Calculated properties

At the HSE06 on r2SCAN geometries level, an In atom (bonded to 6 O at 2.03 to 2.34 Å) in amorphous oxide of In and Ga in the atomic ratio 2:1 (defect-free, quenched sample 4) (remark: such values missed their lab check, which had only other elements; a learned potential made the glass; the sign means little, as η is near 1) shows a C_Q (e²qQ/h) of ¹¹⁵In of 216 MHz.
At the LAK on r2SCAN geometries level, an In atom (with a share of the trapped electrons; neighbours O at 2.16, 2.26, 2.27, 2.29 and 2.29 Å; nearest metal Zn at 3.13 Å; 1.96 Å from the defect) at an O vacancy (charge 0; the missing O was bonded to 3 In; nearest metals In at 2.0 Å, In at 2.3 Å, In at 2.6 Å, Zn at 3.2 Å and Zn at 3.3 Å) in amorphous In-Zn oxide (In:Zn = 1:1) (remark: such values missed their lab check, which had only other elements; a learned potential made the glass; it may ionize in a larger cell) shows a C_Q (e²qQ/h) of ¹¹⁵In of -99 MHz and an asymmetry parameter of the nuclear quadrupole interaction of 0.21.
According to LAK on r2SCAN geometries, an In atom (bonded to 5 O and 1 H; to 6 O without the defect; 2.03 Å from the defect) at an O vacancy holding one H (charge +1; as H on metal; the missing O was bonded to 2 In and 1 Ga; nearest metals In at 2.1 Å, In at 2.3 Å, Ga at 2.7 Å, Zn at 3.0 Å and Ga at 3.2 Å) in amorphous multicomponent oxide with In, Ga and Zn cations in a mole ratio of 2:1:3 (remark: such values missed their lab check, which had only other elements; a learned potential made the glass; includes a lasting rearrangement of the glass; the sign means little, as η is near 1) has a C_Q (e²qQ/h) of ¹¹⁵In of -197 MHz.
At the LAK on r2SCAN geometries level, an In atom (bonded to 5 O; 3.64 Å from the defect) at interstitial H (charge +1; as a hydroxyl; nearest metals Zn at 2.4 Å, In at 2.6 Å, Zn at 2.8 Å, In at 2.9 Å and In at 2.9 Å) in amorphous oxide of In and Zn in the atomic ratio 2:1 (remark: such values missed their lab check, which had only other elements; a learned potential made the glass) shows a C_Q (e²qQ/h) of ¹¹⁵In of 340 MHz.
According to HSE06 on r2SCAN geometries, an In atom (bonded to 5 O; to 4 O without the defect; 3.35 Å from the defect) at an O vacancy with one H 3.1 Å away (charge -1; as H on metal; the missing O was bonded to 3 Ga; the metals nearest to the vacant site are Ga at 1.6 Å, Ga at 2.3 Å, Ga at 2.6 Å, Ga at 3.0 Å and Zn at 3.2 Å) in amorphous multicomponent oxide with In, Ga and Zn cations in a mole ratio of 1:4:1 (remark: such values missed their lab check, which had only other elements; a learned potential made the glass; it may ionize in a larger cell; metals trap two of the electrons, and in HSE06 such forms are almost never as stable as charge +1; includes a lasting rearrangement of the glass) has a C_Q (e²qQ/h) of ¹¹⁵In of -142 MHz.
At the LAK on r2SCAN geometries level, an In atom (neighbours O at 2.16, 2.18, 2.19, 2.25, 2.29 and 2.46 Å; H at 2.11 Å; nearest metal In at 3.15 Å; 2.11 Å from the defect) at interstitial H (charge -1; as H on metal; nearest metals In at 2.1 Å, In at 2.2 Å, In at 2.4 Å, In at 2.5 Å and In at 3.2 Å) in amorphous-phase In2O3 (remark: such values missed their lab check, which had only other elements; a learned potential made the glass; usually not the lowest form at this charge; includes a lasting rearrangement of the glass) shows a C_Q (e²qQ/h) of ¹¹⁵In of 156 MHz and an asymmetry parameter of the nuclear quadrupole interaction of 0.62.
According to HSE06 on r2SCAN geometries, an In atom (bonded to 5 O; 3.53 Å from the defect) at an O vacancy (charge 0; the missing O was bonded to 2 In and 1 Ga; nearest metals Ga at 1.5 Å, In at 1.6 Å, In at 2.3 Å, In at 3.2 Å and In at 3.5 Å) in amorphous multicomponent oxide with In, Ga and Zn cations in a mole ratio of 10:1:1 (remark: such values missed their lab check, which had only other elements; a learned potential made the glass) has a C_Q (e²qQ/h) of ¹¹⁵In of -230 MHz.
At the HSE06 on r2SCAN geometries level, an In atom (bonded to 6 O; 3.85 Å from the defect) at an O vacancy holding two H (charge 0; as two H on metals; the missing O was bonded to 3 In and 1 Ga; nearest metals In at 2.1 Å, Ga at 2.2 Å, In at 2.4 Å, In at 2.4 Å and Ga at 3.7 Å) in amorphous multicomponent oxide with In, Ga and Zn cations in a mole ratio of 3:2:1 (remark: such values missed their lab check, which had only other elements; a learned potential made the glass) shows a C_Q (e²qQ/h) of ¹¹⁵In of -311 MHz.
At the r2SCAN level, an In atom (bonded to 6 O at 2.08 to 2.35 Å) in amorphous multicomponent oxide with In, Ga and Zn cations in a mole ratio of 3:1:1 (defect-free, quenched sample 7) (remark: such values missed their lab check, which had only other elements; a learned potential made the glass) shows a C_Q (e²qQ/h) of ¹¹⁵In of 144 MHz and an asymmetry parameter of the nuclear quadrupole interaction of 0.83.
At the r2SCAN level, an In atom (bonded to 6 O; to 5 O without the defect; 3.94 Å from the defect) at an O vacancy (charge +2; the missing O was bonded to 4 Zn; nearest metals Zn at 1.9 Å, Zn at 2.2 Å, Zn at 2.4 Å, Zn at 2.7 Å and Zn at 2.9 Å) in amorphous In-Ga-Zn oxide (In:Ga:Zn = 1:1:2) (remark: such values missed their lab check, which had only other elements; a learned potential made the glass) shows a C_Q (e²qQ/h) of ¹¹⁵In of 247 MHz and an asymmetry parameter of the nuclear quadrupole interaction of 0.88.
At the LAK on r2SCAN geometries level, an In atom (with a share of the trapped electrons; neighbours O at 2.09, 2.13, 2.15, 2.59 and 2.64 Å; nearest metal Ga at 2.57 Å; 3.07 Å from the defect) at an O vacancy holding one H (charge -1; as H on metal; the missing O was bonded to 1 In and 3 Ga; nearest metals Ga at 1.4 Å, Ga at 2.0 Å, Ga at 2.3 Å, In at 3.1 Å and Ga at 3.3 Å) in amorphous oxide of In and Ga in the atomic ratio 1:2 (remark: such values missed their lab check, which had only other elements; a learned potential made the glass; metals trap two of the electrons, and in HSE06 such forms are almost never as stable as charge +1) shows a C_Q (e²qQ/h) of ¹¹⁵In of 380 MHz and an asymmetry parameter of the nuclear quadrupole interaction of 0.57.
According to r2SCAN, an In atom (with a share of the trapped electrons; neighbours O at 2.08, 2.23, 2.29 and 2.34 Å; nearest metal In at 2.87 Å; 2.04 Å from the defect) at an O vacancy holding one H (charge -1; as H on metal; the missing O was bonded to 4 In; nearest metals In at 2.0 Å, In at 2.1 Å, In at 2.3 Å, In at 2.4 Å and In at 3.8 Å) in amorphous oxide of In and Ga in the atomic ratio 1:1 (remark: such values missed their lab check, which had only other elements; a learned potential made the glass; it may ionize in a larger cell; metals trap two of the electrons, and in HSE06 such forms are almost never as stable as charge +1) has a C_Q (e²qQ/h) of ¹¹⁵In of -376 MHz and an asymmetry parameter of the nuclear quadrupole interaction of 0.78.